Simulation summary

According to optB86b-vdW on r2SCAN geometries, solute Mn atoms in ZrSi2 [Cmcm, orthorhombic] (chemical-potential range limited by precipitation of the pure elements or by vacancies forming spontaneously, without other compounds as competing phases) (remark: the same calculation in r2SCAN missed its lab check) has an equilibrium activation energy Q for diffusion via Zr vacancies in the Zr-rich limit, measured from its lowest-energy site of 10.54 eV and a Si-rich equilibrium activation enthalpy of diffusion via V_Zr, with its most stable site as the zero of energy of 6.52 eV.

At the HSE06 on r2SCAN geometries level, GaAs (F-43m) with F on 6.25% of the As sites (1.4×10²¹ cm⁻³) (periodic impurities in the neutral charge state, lattice vectors from r2SCAN before doping, defect point group C2v, SOC off) (remark: not checked against measurements; the host is distorted throughout the cell; other states lie between the host-like edges) shows a theoretical doping-induced band gap change between the host-like band edges of 0.355 eV and a theoretical gap between occupied and unoccupied bands of the doped supercell at the sampled k-points of 1.427 eV.

According to LAK on r2SCAN geometries, an In atom (bonded to 5 O at 2.11 to 2.22 Å) in non-crystalline In–Ga–Zn oxide with [In]:[Ga]:[Zn] = 1:4:1 (non-defective cell, melt-quench realization 7) (remark: such values missed their lab check, which had only other elements; a learned potential made the glass) has a ¹¹⁵In NQCC (C_Q) of 259 MHz.

At the r2SCAN with semicore states level, a Ga atom (bonded to 5 O at 1.84 to 2.23 Å) in glassy Ga2O3 (non-defective cell, melt-quench realization 8) (remark: such values missed their lab check; a learned potential made the glass) shows a ⁷¹Ga quadrupolar coupling constant C_Q of 16.9 MHz.

According to r2SCAN, the complex formed by boron replacing silicon and boron replacing silicon in 3C-SiC (3C polytype, charge -1, Cs symmetry, local vibrational mode: the 3rd highest of 4, mostly of atoms other than the defect's B and B, in a phonon gap) (remark: its lab check passed, but had no case like this) has a harmonic frequency shift Δω of the defect with a ¹⁰B–¹⁰B pair relative to ¹¹B–¹¹B of 2.5 cm⁻¹.

At the r2SCAN+rVV10 level, a surface N atom (bonded to 3 Ga, and to B of the adsorbate; level with the adsorbate-free surface's top heavy atom) beside intact adsorbed BF3 on bare GaN(10-10) (coverage 1.01 per nm²) (remark: partly dissociated, with a bond stretched by over 18%) shows a N-Ga bond length (min) of 1.88 Å, a distance from N to its farthest bonded Ga neighbor of 1.97 Å and a N(surface)-B(adsorbate) bond distance of 1.55 Å.

At the HSE06 on r2SCAN geometries level, interstitially incorporated Ni in amorphous AlN (charge state 0, averaged over the lowest-energy site in each cell) (remark: not checked against measurements; a learned potential made the glass) shows a solution energy relative to a free Ni atom of -2.63 eV.

According to r2SCAN+rVV10, SrHfO3 perovskite (2 Gd_Sr + 1 Sr vacancy per 8 f.u.) (configuration: lowest-energy found, stress: none, space group: Pm, axes: pseudocubic (a ≤ b ≤ c)) (remark: this method missed its lab check) has a soft-mode frequency along the a axis of 85 cm⁻¹, a soft-mode frequency along the b axis of 206 cm⁻¹, a soft-mode frequency ωs in the c direction of 266 cm⁻¹, a proportion of the ionic dielectric response along a arising from the soft phonon of 0.19, a soft-mode dielectric strength normalised to the sum over all polar phonons (E ∥ b) of 0.21 and a ratio of the soft-mode dielectric strength to the ionic permittivity along c of 0.21.

At the r2SCAN on HSE06 geometries level, Li on Mg's site next to a vacancy of O in MgO [Fm-3m] (charge 0, spin 1/2, about C4v symmetry, nucleus: O with 6 Mg at 2.09 to 2.13 Å, 2.09 Å from the atom with the most spin, mean of 4 alike) (remark: in a test radical the isotropic part was over 25% off the all-electron value) shows a ¹⁷O Fermi contact term of -19.2 MHz and an anisotropic part b of the ¹⁷O hyperfine interaction (A∥ = a_iso + 2b) of -3.69 MHz.

At the B3LYP-D4/C-PCM level, the aqueous-phase oxidation of SiF2-Si at its Si-Si bond (edge site, H-passivated Si10 cluster, (100) model) by peracetic acid with HF (1 mol dm⁻³ preassociated etchant, 3 further water molecules treated explicitly, oxidation in more than one elementary step) (remark: this method missed its lab check) shows a G(top) − G(bottom) at 25 °C for the two points that set the ωB97M-V barrier of 47.3 kJ/mol.

At the RPBE on PBEsol geometries level, silicon replacing niobium at the 71-degree mixed (1/2)⟨111⟩ dislocation in Nb [Im-3m, cubic] (dislocation with b = 1/2⟨111⟩ lying along ⟨111⟩ in the (110) slip plane, defect–image distance 8.5 Å along the line) (remark: the same calculation in r2SCAN missed its lab check in other metals) shows a dislocation binding energy Eb (Eb > 0 means attraction) of 0.79 eV.

According to LAK on r2SCAN geometries, an O atom (bonded to 3 Ga; 3.34 Å from the defect) at an O vacancy holding two H (charge +2; as one H on metal and a hydroxyl; the missing O was bonded to 2 In and 1 Ga; nearest metals In at 2.0 Å, In at 2.1 Å, Ga at 2.8 Å, Ga at 3.0 Å and Ga at 3.4 Å) in amorphous In-Ga-Zn oxide (In:Ga:Zn = 3:2:1) (remark: such values missed their lab check; a learned potential made the glass) has a ¹⁷O quadrupole coupling constant (C_Q) of 4.85 MHz.

At the PBEsol at r2SCAN's lattice level, the complex formed by a cadmium vacancy and the hydrogen interstitial in zinc-blende CdTe [F-43m, cubic] (Cs geometry, charge q = +1) shows a H–Te bond length at the defect (64-site supercell, single k-point) of 1.689 Å.

At the harmonic transition-state theory on rev-vdW-DF2 level, the dissociation of adsorbed SiHF2 into adsorbed SiHF and F on Pt(111) (remark: this method missed its lab check on barriers) shows a log10 k_fwd (s⁻¹) at 200 °C of -4.9, a log10 k_fwd (s⁻¹) at 300 °C of -1.8, a log10 k_fwd (s⁻¹) at 400 °C of 0.3 and a log10 of the reverse rate constant in s⁻¹ at 300 °C, per site at unit coverages of 10.8.

According to optB88-vdW//rev-vdW-DF2, the reaction Ti(CH3)(Cp)* → Ti(Cp)* + CH3* on Si/Ti-terminated Ti5Si3(0001) (remark: this method puts whole depositions too far uphill; the program warned about an electronic state) has a reaction energy with each species adsorbed separately of -0.84 eV.

According to r2SCAN ΔSCF on r2SCAN+rVV10 geometries, a Co atom (bonded to 5 C and Co, and to Ge of the surface) of intact adsorbed dicobalt hexacarbonyl tert-butylacetylene on bare Ge(100) in the p(2×2) buckled-dimer reconstruction (θ = 0.78 nm⁻²) (remark: its lab check passed, but had no case like this; partly dissociated, with a bond stretched by over 18%; its calibration, in a metal, may not carry over; less sure for a transition metal in a compound) has a BE(Co 2p3/2) relative to E_vac of the surface prior to adsorption (single-line experimental calibration) of 785.06 eV.

At the HSE06 level, the complex formed by aluminum replacing zirconium and scandium replacing zirconium in monoclinic ZrO2 [P2_1/c, monoclinic] (charge -1, spin 1/2, about C1 symmetry, nucleus: O with 1 Al at 1.86 Å and 2 Zr at 2.04 to 2.16 Å, 2.66 Å from the atom with the most spin) (remark: this charge is never the stable one) shows a ¹⁷O Fermi contact term of -6.48 MHz, an anisotropic part b of the ¹⁷O hyperfine interaction (A∥ = a_iso + 2b) of -5.31 MHz, an eQV_zz/h at the ¹⁷O nucleus of -1.03 MHz, an electric field gradient asymmetry parameter of 0.33, a ∫(ρ↑ − ρ↓) dV over the atom's Voronoi cell of 0.029 electrons and a Ns↑ − Ns↓ in the atom's PAW sphere of 0.001 electrons.

At the PBEsol level, the Mg solute atom at the (111) surface of Cu [Fm-3m, cubic] (Mg dopant occupying a step-edge Cu lattice site, one dopant per 7.6 Å step length, non-reconstructed (332) vicinal slab, 11.7 Å terraces, close-packed B-step with a triangular microfacet) shows a Δz above the unrelaxed step-edge atoms of 0.18 Å, a lateral position relative to the bulk-terminated step edge (lower-terrace side positive) of 0.18 Å and a shortest Mg-Cu interatomic distance of 2.61 Å.

At the transition-state theory on r2SCAN+rVV10 level, the reaction Si-C + H2S → Si-SH + H-C of one molecule with one Si-C bond in hydrogenated a-SiC containing 42 atom % H (Si40C44H60 supercell) (one site picked for a low TS, d(Si–C) = 1.9 Å, CN(attacked Si) = 4 C, CN(leaving C) = 4 Si, ∠Si–C–Si = 86°, 121°, 122° to the bond) (remark: not checked against measurements; the glass is a bond-switching model; rough, as the saddle's unstable mode wasn't resolved; no tunnelling or back reaction) shows a pre-exponential factor including the ZPE term at 900 °C (log10 of the value in s⁻¹) of 12.1.

According to r2SCAN, diffusion of the interstitial F along the Σ5 (310)[001] symmetric tilt grain boundary in θ-CuAl2 (remark: not checked against measurements) has a barrier height for diffusive migration along [001] of 0.25 eV, a barrier height for diffusive migration along [1-30] of 1.57 eV, a lowest activation energy for migration along the boundary minus that in the bulk of -0.01 eV and a migration barrier in the easiest direction minus the bulk's, plus the segregation energy of -0.11 eV.

At the ωB97M-V/SMD//B3LYP-D4 level, the aqueous cleavage of the Zr-O bond of Zr(OSiH3)2(OH)-OSiH3 (a cluster model of a silicate of Zr) by HF with H3O⁺ (3 further explicit waters, etchant at 1 mol/L, its parts already together, a path on which the metal first binds the new group) (remark: this method missed its lab check; includes the metal's uptake of water; the metal may hold too few waters; forms with a further bridge, which can be much lower, were left out) shows a G(reactant complex) − G(separated reactants) at 25 °C of -66.1 kJ/mol, a G(TS1) − G(separated reactants) for Zr–F formation at 25 °C of -37.2 kJ/mol, a relative Gibbs energy of intermediate 1 (bond intact, new group other than H2O on the metal center, 25 °C, separated reactants = 0) of -42.6 kJ/mol, a Gibbs free energy of TS2 (2 H transfers) relative to the separated reactants at 25 °C of -38.6 kJ/mol, a ΔG of the second intermediate vs. separated reactants (bond intact, new ligand other than H2O on the metal, 25 °C) of -84.6 kJ/mol and a third-intermediate free energy relative to infinitely separated reactants (non-water ligand added to the metal, bond still intact, T = 25 °C) of -82.3 kJ/mol.

According to r2SCAN+rVV10, a slab model of the tetragonal HfO2 (001) surface (P42/nmc, free-standing, 4 cation layers) ((a, b, c) = (3.6, 3.6, 5.2) Å for indexing, 2:1 F-for-O exchange on both faces, 2 O replaced per face per 25 Å² cell) (remark: not checked against measurements; the film left that phase as it relaxed, and what it became depends on the search) has an average metal–oxygen bond distance for surface O bonded to 3 cations of 2.08 Å and an average Bader charge of surface O_3c of -1.31 e.

At the PW6B95-D3(BJ)//ωB97X-D3(BJ) level, the prereaction complex for the ligand exchange PtF6(g) + Al(CH3)2Cl(g) → PtClF5(g) + Al(CH3)2F(g) (triplet multiplicity) (remark: not checked against measurements; strong spin-orbit coupling is left out) shows a H − H(separated reactants) at 298 K of -340.8 kJ/mol.

At the DD-PBE0 on HSE06 geometries level, mercury replacing titanium in rutile TiO2 (charge -1, spin 1/2, about Ci symmetry, nucleus: Hg with 6 O at 2.11 to 2.31 Å, part of the defect and with the most spin) (remark: this charge is never the stable one) shows a ∫(ρ↑ − ρ↓) dV over the atom's Voronoi cell of 0.243 electrons.